Formula	Symmetry	Theory	Average volume per atom [Å^3/atom]
cubic Cu1 V1	No. 221	DFT-r2SCAN	12.6